low-density a-InGaZnO4 model with ρ = 5.53 g·cm⁻³, In atom (bonded to 5 O; 2.97 Å from the defect) at an O vacancy holding one H (charge -1; as H on metal; the missing O was bonded to 3 In and 1 Ga; nearest metals Ga at 2.0 Å, In at 2.2 Å, In at 2.3 Å, In at 2.7 Å and In at 3.0 Å)
functional: DFT (r2SCAN)
remark: such values missed their lab check, which had only other elements; a learned potential made the glass; metals trap two of the electrons, and in HSE06 such forms are almost never as stable as charge +1
indium-115 quadrupolar coupling C_Q: 162 MHz
electric field gradient asymmetry parameter: 0.87

α-cristobalite SiO2(101) with a single-silanol density of 4.9 nm⁻², band of the O-H stretch of weakly hydrogen-bonded OH bonded to Si (the higher in wavenumber of 2 such; one mode per cell) at the reacting site after the step Hf-O-H* + ZrCl4 → Hf-O-ZrCl3* + HCl (earlier: HfCl4 binds at O-H and loses Cl as HCl, then H2O replaces the grafted group's Cl with OH, releasing HCl (three times)), in-plane cell area of 1.6 nm²
functional: r2SCAN+rVV10
remark: such values missed their lab check in r2SCAN+rVV10; the product may have lower forms; rough for a hydrogen-bonded group
Morse estimate of the anharmonic vibrational wave number: 3493 1/cm